{"compound": "monoclinic Ta2MoGe2Si4", "space_group": "C2", "system": "(001) facet, 6.6 Å film", "method": "DFT-PBEsol", "surface energy [J/m2]": 2.20}